Simulation summary

crystal	symmetry	system	theory	result
Ba2MnTcO6	P-3m1	double counting: following, kelvin: 600	PBEsol+DMFT at 600 K, paramagnetic	DMFT gap in the paramagnetic phase 0.9 eV; largest long-lived local moment along one axis in paramagnetic DMFT 2.9 μB; maximum instantaneous local moment along a single axis (DMFT) 3.14 μB
Li2RhIn	F-43m	-	DFT-r2SCAN	atomic volume 15.4 A^3/atom
Pd5Au2Hg	I4/mmm	-	DFT-PBE	magnetization M 0.00 μB/atom
Ba2LuGaO5	Cmcm	-	DFT-HSE06	calculated band-gap energy 4.57 eV